{"formula": "the transition state of the gas-phase protolysis Rh(EtCp)(chd) + HI → Rh(chd)I + EtCpH", "case": "singlet path; EtCpH: 1-ethylcyclopentadiene, chd: 1,3-cyclohexadiene", "xc": "ωB97X-D3(BJ)", "Rh-C distance (breaking bond) [Å]": 2.21, "order of the breaking rhodium-carbon bond from Mayer analysis": 1.70, "H-I distance (breaking bond) [Å]": 2.10, "order of the breaking hydrogen-iodine bond from Mayer analysis": 0.46, "r_Rh–I (forming bond) [Å]": 3.90, "Rh–I Mayer bond order (forming bond)": 0.06}
{"formula": "a bilayer of ZrSSe (S-Zr-Se from the bottom) on ZrSe2 in AbC BcA stacking", "case": "sites lettered from the bottom, anions in capitals, strained to a common lattice", "xc": "rev-vdW-DF2", "remark": "not checked against measurements; sensitive to the choice of valence shells", "total energy relative to the AbC AbC-stacked bilayer [meV per unit cell]": 32.54, "vertical distance between the nearest atomic planes of adjacent layers [Å]": 3.106}
{"formula": "bare MgO(100)", "case": "reaction MgCl2(en)* + 2 H* (on O) → Mg vacancy holding 2 H + MgCl2(en)(g) (en = ethylenediamine) at a top Mg atom (originally bonded to 5 O), 1.41 nm² cell", "xc": "r2SCAN+rVV10", "remark": "not checked against measurements; a state may be metastable", "energy cost of releasing the etch product from the surface into the gas phase [eV]": 2.71}
{"formula": "gas-phase dissociative ionization e⁻ + W(CO)4(NMe3) → W(CO)4⁺ + NMe3 + 2 e⁻", "xc": "ωB97M-V//ωB97X-D3(BJ)", "remark": "not checked against measurements; far from the other functionals", "0 K thermochemical threshold energy [eV]": 9.56}
{"formula": "otherwise hydrogen-covered germanium (110) face", "case": "those unreacted Ge-H bonds that were held in place (9 per cell) around the step SiH3* → SiH* + H2(g) (at two bonded surface atoms (Ge-SiH3 and Ge-H)), 1.4 nm² cell", "xc": "finite-field PBEsol", "remark": "not checked against measurements; the product may have lower forms; each bond is taken as a local mode", "sum of the infrared intensities of their stretching vibrations after the step, for light polarized along the surface normal [km/mol]": 101}
{"formula": "AlN(10-10), with one NH2 on each top Al and one H on each top N", "case": "surface N atom (bonded to 2 H and Al, and to Al of the adsorbate; donating 2 H bonds to N; 0.2 Å above the adsorbate-free surface's top heavy atom) beside intact adsorbed AlMe2Cl, coverage 1.08 per nm²", "xc": "r2SCAN on r2SCAN+rVV10 geometries", "ground-state partial charge on N from Bader analysis [e]": -1.74, "Bader atomic charge q(N) in the core-hole final state, hole charge counted [e]": -1.52}
{"formula": "c-CeO2(100) (fluorite, Fm-3m, free-standing slab, 6 cation layers)", "case": "with 1 HCl taken up on each face per 29 Å² cell", "xc": "r2SCAN+rVV10", "remark": "not checked against measurements", "mean bond distance from surface Cl to its 2 nearest-neighbor cations [Å]": 2.84, "average Bader charge on surface Cl atoms bonded to 2 cations [e]": -0.66, "mean bond distance from surface O to its 2 nearest-neighbor cations [Å]": 2.08, "average Bader charge on surface O atoms bonded to 2 cations [e]": -1.01, "mean bond distance from surface O to its 4 nearest-neighbor cations [Å]": 2.40, "average Bader charge on surface O atoms bonded to 4 cations [e]": -1.21}
{"formula": "B-substituted Si dangling-bond site (two Si and one O back-bonds) near the HfSiO4/Si(001) interface", "case": "0.7 Å into the Si from interface 1, the upper (001) face of Si against HfSiO4", "xc": "DFT-HSE06", "remark": "one site in one model; shallow levels aren't counted; a nearby site is lower; a lower state of another sort isn't counted; includes a wider rearrangement of the stack; the carrier is trapped on other atoms nearby", "most stable defect charge state with the Fermi energy at the top of the silicon valence band [e]": 1, "defect charge state with the Fermi level at the Si conduction band edge [e]": 0.00}
{"formula": "4H-SiC", "sg": "P63mc", "case": "S on C's site next to interstitial O, 4H polytype, charge +1, spin 1/2, on the quasi-cubic site of C, about C1 symmetry, nucleus: O with 3 Si at 1.67 to 1.78 Å, part of the defect, 2.1 Å from the atom with the most spin", "xc": "DFT-HSE06", "remark": "this charge is never the stable one", "¹⁷O principal hyperfine coupling constant (smallest in magnitude) [MHz]": -68.6, "intermediate-magnitude principal value of the ¹⁷O hyperfine tensor [MHz]": -69.0, "¹⁷O HFC principal value Aii (greatest in magnitude) [MHz]": -129, "core-polarization contribution to the ¹⁷O isotropic hyperfine coupling constant [MHz]": 15.1}
{"formula": "hexagonal Ta5N6", "sg": "#193", "case": "Au on the N site", "xc": "DFT-r2SCAN", "remark": "not checked against measurements; the ideal crystal is unstable in this method", "heat of solution of gold (references: bulk Au, N2) [eV]": 5.38}
{"formula": "zinc-blende SiGe", "sg": "F-43m", "case": "Mn on Si's site, an ordered alloy, charge +1, spin 1, about Td symmetry, nucleus: Si with 4 Ge at 2.40 Å, 5.55 Å from the atom with the most spin, mean of 6 alike", "xc": "r2SCAN on HSE06 geometries", "remark": "may be spin-contaminated; the isotropic part lacks core polarization", "A_iso(²⁹Si) [MHz]": -0.56, "axial spin-dipolar term b of the ²⁹Si A-tensor (A∥ = a_iso + 2b) [MHz]": -0.26}
{"formula": "H diffusion along the coincidence interface of Ir(111) with Al-terminated α-Al2O3(0001)", "case": "matched at 3:1 surface cells, rotated by 30°, Al2O3 strained by -1.1% and -1.1%", "xc": "DFT-PBEsol", "remark": "the same calculation in r2SCAN missed its lab check; an idealized interface; the cell's two interfaces act on each other across the thin layer", "diffusion barrier of interstitial H along [-101] [eV]": 0.22, "diffusion barrier of interstitial H along [1-21] [eV]": 0.22}
{"formula": "Si40O70 model of amorphous SiOₓ with x = 1.75", "case": "reaction Si-Si + NH3 → Si-NH2 + H-Si of one molecule with one Si-Si bond, lowest found in a search over such bonds", "xc": "r2SCAN on r2SCAN+rVV10 geometries", "remark": "barely checked against measurements; the glass is a bond-switching model; probably about 0.2 eV too low, to judge by coupled cluster on molecules", "barrier height ΔE‡ relative to the infinitely separated molecule and glass [eV]": 1.58}
{"formula": "amorphous indium gallium oxide with an atomic In:Ga ratio of 1:2", "case": "In atom (with a share of the trapped electrons; neighbours O at 2.13, 2.18, 2.23, 2.25 and 2.55 Å; nearest metal In at 2.86 Å; 4.11 Å from the defect) at an O vacancy holding one H (charge -1; as H on metal; the missing O was bonded to 3 Ga; nearest metals Ga at 1.9 Å, Ga at 2.1 Å, Ga at 2.4 Å, Ga at 2.7 Å and Ga at 3.4 Å)", "xc": "HSE06 ΔSCF on r2SCAN geometries", "remark": "not checked against measurements; a learned potential made the glass; it may ionize in a larger cell; metals trap two of the electrons, and in HSE06 such forms are almost never as stable as charge +1; without the cell's charged background, about 0.2 eV higher per unit of positive charge", "indium 3d core-level binding energy minus its mean value in the film without defects [eV]": -0.74}
{"formula": "Mn adatom on Nb(100)", "xc": "r2SCAN+rVV10", "remark": "functionals disagree on its spin", "minimum adatom–Nb distance in the ground-state adsorption geometry [Å]": 2.70, "perpendicular height over the clean surface's highest atom, in the most favorable site [Å]": 1.63, "Bader partial charge at the energetically preferred site [e]": -0.35, "adatom spin moment magnitude (Hirshfeld) at the preferred adsorption site [μ_B]": 3.82}
{"formula": "cubic gallium arsenide", "sg": "#216", "case": "H in an interstitial site at the As core of the perfect 60° dislocation, Burgers vector 1/2⟨110⟩, line along ⟨110⟩, glide plane (111), core structure: glide set, with a 5/7 ring and a single period, one defect per 16.0 Å of line", "xc": "DFT-r2SCAN", "remark": "this method missed its lab check in Si; includes the potential of a charged line, which depends on the cell", "binding energy to the dislocation in charge state +1 (positive = attractive) [eV]": 1.34}